Computed values

DFT (PBEsol) predicts that InAl3AsSb3 (R3m) has a hole mass (harmonic mean over directions) of 0.117 m_e. hybrid DFT (HSE06) gives PtPd2Zn6 (C2/m) (-2.25% biaxial strain in the (001) plane, other dimensions held) a density of states within about 0.2 eV of the Fermi level of 0.209 states/eV per atom, an energy relative to the unstrained cell of 13.77 meV/atom and a mean in-plane stress, positive in tension of -7.213 GPa. DFT (PBEsol) predicts that MoCo4Pt (F-43m) has a lattice constant a of 6.524 Å, a density of 12.60 g/cm³, a mean distance to the nearest neighbour of 2.437 Å, a shortest distance from Mo to its first shell of neighbours of 2.705 Å and a longest distance from Mo to its first shell of neighbours of 2.825 Å. AM05 predicts that B2 RhAl (Pm-3m) has a density of states within about 0.2 eV of the Fermi level of 0.288 states/eV per atom and a mean Fermi velocity of 5.476 10⁵ m/s. DFT (PBEsol) gives LuMn6Se8 (Fm-3m) (+1% uniaxial strain along [111]) (remark: not the ground state) a volume of 28 Å³ per atom. r²SCAN+D3(BJ) gives ZrSn2S4Se2 (C2/m) (remark: doubtful) a hole mass (harmonic mean over directions) of 0.390 m_e. AM05 gives SrMnZnP (P4/nmm) a density of states within about 0.2 eV of the Fermi level of 0.567 states/eV per atom, a spin polarisation near the Fermi level of -15.26 % and a largest spin moment on one atom of 1.462 μB. DFT (PBEsol) predicts that Co6InGa3Al2 (Cm) has a density of states within about 0.4 eV of the Fermi level of 0.619 states/eV per atom. PET-OMat-S (machine-learned potential) predicts that NaInSnF6 (P312) has a shear modulus (Hill average) of 7.77 GPa, a Young's modulus (Hill average) of 20.62 GPa, an elastic constant C11 of 38.90 GPa, an elastic constant C12 of 22.04 GPa, an elastic constant C13 of 13.38 GPa and an elastic constant C33 of 19.66 GPa. WC predicts that beta-HgS (-1.2% uniaxial strain along [111]) has an energy relative to the unstrained cell of 0.747 meV/atom and a uniaxial stress, positive in tension of -0.731 GPa. DFT (r2SCAN) predicts that In2TeS (Ima2) (-1.2% biaxial strain in the (001) plane) (remark: doubtful: the gap is so narrow that the bands may be crossed or inverted) has a calculated smallest direct gap of 0.121 eV. DFT (PBEsol) gives Ta8Co (I4/mmm) (-1% biaxial strain in the (001) plane) a calculated band gap of 0.0 eV.